Computed values

[harmonic transition-state theory on optB88-vdW//rev-vdW-DF2] CO2(ads) → CO(ads) + O(ads) on Ru(0001) at an O precoverage of 9.8 nm⁻², 1.02 nm² of surface per periodic cell (remark: the same calculation in rev-vdW-DF2 missed its lab check on clean surfaces' barriers): lg(k_fwd/s⁻¹) at 200 °C = 2.0, lg(k_fwd/s⁻¹) at 300 °C = 3.5, lg(k_fwd/s⁻¹) at 400 °C = 4.6, base-10 logarithm of the per-site reverse rate constant in s⁻¹ at 300 °C and unit coverages = 1.6, log10 of the reactive uptake coefficient at 300 °C, excluding site blocking by the layer = -8.3
[harmonic transition-state theory on optB88-vdW//rev-vdW-DF2] dissociation of adsorbed N2H4 into 2 adsorbed NH2 on Mo(110) with 2.7 preadsorbed CH2CHCH2 per nm², 1.12 nm² of surface per periodic cell (remark: the same calculation in rev-vdW-DF2 missed its lab check on clean surfaces' barriers): lg(k_fwd/s⁻¹) at 200 °C = 12.8, lg(k_fwd/s⁻¹) at 300 °C = 12.9, lg(k_fwd/s⁻¹) at 400 °C = 13.0, base-10 logarithm of the per-site reverse rate constant in s⁻¹ at 300 °C and unit coverages = -14.4
[harmonic transition-state theory on optB88-vdW//rev-vdW-DF2] C2H2* → 2 CH* on Rh(111) (remark: the same calculation in rev-vdW-DF2 missed its lab check on barriers): lg(k_fwd/s⁻¹) at 200 °C = 5.4, lg(k_fwd/s⁻¹) at 300 °C = 6.7, lg(k_fwd/s⁻¹) at 400 °C = 7.6, base-10 logarithm of the per-site reverse rate constant in s⁻¹ at 300 °C and unit coverages = 2.9, log10 of the reaction probability per gas-surface collision at 300 °C = 0.0
[harmonic transition-state theory on RPBE//rev-vdW-DF2] TaF5* + SiI3* -> TaF4* + SiFI3* on Si-terminated TaSi2 (10-12) (remark: further bonds break past the saddle): log10 k_fwd (s⁻¹ per site, unit coverages) at 200 °C = 3.0, log10 k_fwd (s⁻¹ per site, unit coverages) at 300 °C = 4.6, log10 k_fwd (s⁻¹ per site, unit coverages) at 400 °C = 5.8, base-10 logarithm of the per-site reverse rate constant in s⁻¹ at 300 °C and unit coverages = 8.4
[harmonic transition-state theory on RPBE//rev-vdW-DF2] CH2NH* → CH2N* + H* on Cu(111): lg(k_fwd/s⁻¹) at 200 °C = -0.9, lg(k_fwd/s⁻¹) at 300 °C = 1.5, lg(k_fwd/s⁻¹) at 400 °C = 3.1, base-10 logarithm of the per-site reverse rate constant in s⁻¹ at 300 °C and unit coverages = 4.6, log10 of the reaction probability per gas-surface collision at 300 °C = -13.5
[harmonic transition-state theory on optB88-vdW//rev-vdW-DF2] HCHO* → CH2* + O* on Ir(211) (remark: the same calculation in rev-vdW-DF2 missed its lab check on barriers): lg(k_fwd/s⁻¹) at 200 °C = 3.9, lg(k_fwd/s⁻¹) at 300 °C = 5.5, lg(k_fwd/s⁻¹) at 400 °C = 6.7, base-10 logarithm of the per-site reverse rate constant in s⁻¹ at 300 °C and unit coverages = -0.9, log10 of the reaction probability per gas-surface collision at 300 °C = 0.0
[harmonic transition-state theory on r2SCAN+rVV10//rev-vdW-DF2] the reaction CHNHC* → CNHC* + H* on Ni(111) (remark: the same calculation in rev-vdW-DF2 missed its lab check on barriers): lg(k_fwd/s⁻¹) at 200 °C = 4.4, lg(k_fwd/s⁻¹) at 300 °C = 5.9, lg(k_fwd/s⁻¹) at 400 °C = 7.0, base-10 logarithm of the per-site reverse rate constant in s⁻¹ at 300 °C and unit coverages = 6.7
[harmonic transition-state theory on r2SCAN+rVV10//rev-vdW-DF2] H–I bond breaking in HI* to yield H* and I* on Si-terminated IrSi(011) (crystal axes b < a < c) (remark: the same calculation in rev-vdW-DF2 missed its lab check on barriers; the saddle is mainly another motion than the bond's breaking): lg(k_fwd/s⁻¹) at 200 °C = 12.0, lg(k_fwd/s⁻¹) at 300 °C = 12.1, lg(k_fwd/s⁻¹) at 400 °C = 12.3, base-10 logarithm of the per-site reverse rate constant in s⁻¹ at 300 °C and unit coverages = -1.4, log10 of the reaction probability per gas-surface collision at 300 °C = 0.0